First-principles data

Compound  Space group  System  Theory  Remark  Result  measured
Cd2AsI  -  two-dimensional (2D) nanosheet, two layers, turned 180°, I over As  LDA  doubtful  work function 4.52 eV  -
PbSiSnGe  Pm  1 + 1 superlattice  GGA-PBEsol  -  density of states within about 0.4 eV of the Fermi level 0.212 states/eV per atom  -
GeSb2S4  -  sheet  PBE+SOC  doubtful  ionization energy 5.06 eV  -
Ta2PSbS2  Cm  -  GGA-PBE  -  mean distance from Ta to its 5 nearest neighbours 2.524 Å  -
fcc Pd  -  -  GGA-PBEsol  -  Drude plasma energy (mean over directions) 7.463 eV; resistivity times mean free path, ρλ (mean over directions) 4.081 10⁻¹⁶ Ω m²  plasma energy = 6.5 eV (crystalline, Drude range up to 0.16 eV, damping 0.16 eV, optical)
MoWSe2Te2  P-6m2  1 + 1 superlattice  MACE-MPA-0+D3(BJ) (machine-learned potential)  -  shear modulus (Hill average) 33.04 GPa; Young's modulus (Hill average) 83.92 GPa; elastic constant C11 140.8 GPa; elastic constant C12 32.71 GPa; elastic constant C13 30.67 GPa; elastic constant C33 89.58 GPa  -
AlB2P2As  I-4m2  -  PW91  -  hole mass (harmonic mean over directions) 0.287 m_e  -
In2GaAlSb2As2  P1  2 + 2 superlattice  GGA-PBE  -  mean distance from Sb to its 4 nearest neighbours 2.771 Å  -
CdMgZn2Se4  P-42m  -  vdW-DF  doubtful: it includes the strain energy of another functional's geometry  energy of formation -0.85 eV/atom  -
HfFeNi  P-4m2  2 + 2 superlattice  MACE-MPA-0 (machine-learned potential)  -  energy of formation -0.40 eV/atom  -
Mn6ZnHgCN  P4/mmm  2 + 2 superlattice  GGA-PBE  -  density of states within about 0.4 eV of the Fermi level 0.733 states/eV per atom; spin polarisation near the Fermi level -19.32 %  -
LaYO3  P-3m1  2 + 2 superlattice  GGA-PBEsol  -  mean electron mass 1.54 m_e  -
CuCo2Ge2  Pmma  -  GGA-PBE  -  density of states within about 0.4 eV of the Fermi level 0.617 states/eV per atom; spin polarisation near the Fermi level -6.13 %; largest spin moment on one atom 0.387 μB  -
MgSiS3  -  two-dimensional (2D) nanosheet  rev-vdW-DF2  -  energy of formation -0.68 eV/atom  -
HgAs2  I4122  -  r²SCAN  -  density 7.426 g/cm³; mean distance to the nearest neighbour 2.545 Å; lattice constant a 8.074 Å; lattice constant c 4.808 Å; mean distance from Hg to its 4 nearest neighbours 2.756 Å  -
ordered In0.5Al0.5N  Pmc21  -  GGA-PBEsol  -  mean electron mass 0.17 m_e  -
CrFeCN  P3m1  1 + 1 superlattice  GGA-PBE  -  density 5.798 g/cm³; mean distance to the nearest neighbour 1.906 Å; lattice constant a 3.301 Å; lattice constant c 4.061 Å; mean distance from N to its 4 nearest neighbours 1.932 Å; mean distance from C to its 4 nearest neighbours 1.935 Å  -
Sc2TaNbRu2Fe2  Pma2  2 + 2 superlattice  LDA  doubtful: it includes the strain energy of another functional's geometry  energy of formation -0.41 eV/atom  -
Zn2AlInP2S2  R3m  1 + 1 superlattice  SevenNet-l3i5 (machine-learned potential)  -  shear modulus (Hill average) 27.94 GPa; Young's modulus (Hill average) 73.17 GPa; elastic constant C11 101.8 GPa; elastic constant C12 40.33 GPa; elastic constant C13 40.90 GPa; elastic constant C33 131.5 GPa  -
Mn6InGaC2  Fm-3m  1 + 1 superlattice  r²SCAN  -  density of states within about 0.4 eV of the Fermi level 0.742 states/eV per atom; spin polarisation near the Fermi level -15.95 %; largest spin moment on one atom 2.713 μB  -
BN  -  two-dimensional (2D) nanosheet, two layers, turned 180°, N over B  PBE+D2  -  calculated band gap 4.41 eV  -
Bi2Te2S  -  two-dimensional (2D) nanosheet  rVV10  -  ionization energy 5.50 eV  -
SnS2  -  two-dimensional (2D) nanosheet, two layers, turned 180°, S over Sn  PBE+D3(BJ)  -  ionization energy 6.74 eV  -
MoS2  -  two-dimensional (2D) nanosheet, two layers, turned 180°, S over S  PBE+D3(BJ)  -  ionization energy 5.69 eV  -
FeMnB2  Pmn21  -  TPSS  doubtful: it includes the strain energy of another functional's geometry  energy of formation -0.48 eV/atom  -
TaNb5C3N3  P31m  1 + 1 superlattice  GGA-PBEsol  -  energy of formation -0.98 eV/atom  -
Ru2IrCo  I4/mmm  -  GGA-PBE  -  density of states within about 0.4 eV of the Fermi level 1.291 states/eV per atom  -
HfZrNbN3  P3m1  -  GGA-PBEsol  -  density of states within about 0.4 eV of the Fermi level 0.353 states/eV per atom  -
HfTiV2C2N2  P4/mmm  1 + 1 superlattice  PW91  -  density of states within about 0.4 eV of the Fermi level 0.568 states/eV per atom  -
half-Heusler MgCuSb  F-43m  -  PET-OMat-S (machine-learned potential)  -  energy of formation -0.26 eV/atom  -
Sn4TeSSe2  P4/mmm  2 + 2 superlattice  SevenNet-l3i5 (machine-learned potential)  -  energy of formation -0.37 eV/atom  -
InGaPAs  P-4m2  2 + 2 superlattice  PET-OMAD-S (machine-learned potential)  -  elastic constant C44 42.02 GPa; Poisson's ratio (Hill average) 0.282; Vickers hardness (empirical estimate) 4.926 GPa; longitudinal speed of sound in a polycrystal 4.628 km/s; transverse speed of sound in a polycrystal 2.548 km/s; elastic Debye temperature 293.1 K  -